{"formula": "MgZnO2", "sg": "P3m1", "case": "+1.6% uniaxial strain along [0001], other dimensions held", "xc": "PBE", "mean nearest-neighbor separation [angstrom]": 2.006, "shortest Mg–X distance (X in the first shell) [angstrom]": 1.994, "distance from magnesium to the furthest atom in its first coordination sphere [angstrom]": 2.016}
{"formula": "barium calcium tungsten sulfide Ba2CaWS6", "sg": "I4/m, tetragonal", "case": "under biaxial strain of -3% in the (001) plane, other dimensions fixed", "xc": "PBEsol", "mean nearest-neighbor separation [angstrom]": 2.516, "shortest S–X distance (X in the first shell) [angstrom]": 2.325, "distance from sulfur to the furthest atom in its first coordination sphere [angstrom]": 2.411}
{"formula": "Mg2CdAsP", "sg": "Pmm2", "case": "-3.6% uniaxial strain along [010], other dimensions held", "xc": "PBEsol", "mean nearest-neighbor separation [angstrom]": 2.624, "shortest As–X distance (X in the first shell) [angstrom]": 2.660, "distance from arsenic to the furthest atom in its first coordination sphere [angstrom]": 2.736}
{"formula": "In5Bi3 intermetallic", "sg": "I4/mcm, tetragonal", "case": "-3% [110] uniaxial strain, lateral dimensions fixed", "xc": "LDA", "mean nearest-neighbor separation [angstrom]": 3.124, "shortest Bi–X distance (X in the first shell) [angstrom]": 3.052, "distance from bismuth to the furthest atom in its first coordination sphere [angstrom]": 3.490}
{"formula": "cubic BaO3Ti", "case": "shear strain of +3.6% between the [110] and [001] directions", "xc": "LDA", "mean nearest-neighbor separation [angstrom]": 2.130, "shortest O–X distance (X in the first shell) [angstrom]": 1.973, "distance from oxygen to the furthest atom in its first coordination sphere [angstrom]": 1.973}
{"formula": "Ga4SbP3", "sg": "P-43m", "case": "on the lattice of Ga4AsP3", "xc": "PBEsol", "mean nearest-neighbor separation [angstrom]": 2.360, "mean Sb-site bond distance (CN = 4) [angstrom]": 2.504}
{"formula": "O8SiWY2", "sg": "I-4, tetragonal", "case": "+1.5% [001] uniaxial strain, lateral dimensions fixed", "xc": "PBEsol", "mean nearest-neighbor separation [angstrom]": 1.834, "shortest Y–X distance (X in the first shell) [angstrom]": 2.274, "distance from yttrium to the furthest atom in its first coordination sphere [angstrom]": 2.443}
{"formula": "strontium titanium tin oxide Sr2TiSnO6", "sg": "P4/mmm, tetragonal", "case": "constrained to the Ba2TiSnO6 lattice", "xc": "PBE", "mean nearest-neighbor separation [angstrom]": 2.192, "mean Sr-site bond distance (CN = 12) [angstrom]": 2.900}